Simulation summary

HSE06 on r²SCAN geometries predicts that a Ga atom (bonded to 4 O at 1.79 to 1.90 Å) (the higher in coupling of 2 such) in low-density amorphous InGaZnO4 (5.24 g/cm³) (defect-free quenched configuration #3) (remark: such values missed their lab check; a learned potential made the glass) has a quadrupole coupling C_Q of ⁷¹Ga of 15.7 MHz.
DFT (r2SCAN) predicts that a Ga atom (bonded to 5 O; 2.99 Å from the defect) at interstitial H (charge +1; as a hydroxyl; nearest metals Ga at 2.2 Å, Ga at 2.3 Å, Ga at 2.6 Å, Ga at 2.9 Å and Ga at 2.9 Å) in amorphous Ga2O3 (a-Ga2O3) (remark: such values missed their lab check; a learned potential made the glass; includes a lasting rearrangement of the glass) has a quadrupole coupling C_Q of ⁷¹Ga of -20.6 MHz and a field-gradient asymmetry η of 0.47.
HSE06 on r²SCAN geometries predicts that a Ga atom (bonded to 4 O; 3.05 Å from the defect) at interstitial H (charge -1; as H on metal; nearest metals Zn at 1.7 Å, In at 2.0 Å, Zn at 2.5 Å, Ga at 3.1 Å and Zn at 3.1 Å) in amorphous mixed oxide of indium, gallium and zinc in the atomic proportions 1:1:2 (remark: such values missed their lab check; a learned potential made the glass; usually not the lowest form at this charge; the sign means little, as η is near 1) has a quadrupole coupling C_Q of ⁷¹Ga of 16.7 MHz.
r²SCAN with semicore states gives a Ga atom (bonded to 4 O at 1.82 to 1.86 Å) in amorphous In-Ga-Zn oxide (In:Ga:Zn = 1:3:2) (defect-free, quenched sample 1) (remark: such values missed their lab check; a learned potential made the glass) a quadrupole coupling C_Q of ⁷¹Ga of 12.3 MHz.
DFT (r2SCAN) predicts that a Ga atom (bonded to 5 O at 1.92 to 2.17 Å) in non-crystalline Ga-Zn oxide of metal composition Ga:Zn = 1:2 (defect-free quenched configuration #2) (remark: such values missed their lab check; a learned potential made the glass) has a quadrupole coupling C_Q of ⁷¹Ga of -9.8 MHz and a field-gradient asymmetry η of 0.29.
DFT (r2SCAN) gives a Ga atom (bonded to 4 O; 3.19 Å from the defect) at interstitial H (charge -1; as H on metal; nearest metals Zn at 1.6 Å, Ga at 1.8 Å, In at 3.1 Å, Ga at 3.2 Å and Ga at 3.2 Å) in amorphous mixed oxide of indium, gallium and zinc in the atomic proportions 1:2:1 (remark: such values missed their lab check; a learned potential made the glass; usually not the lowest form at this charge) a quadrupole coupling C_Q of ⁷¹Ga of -9.5 MHz and a field-gradient asymmetry η of 0.56.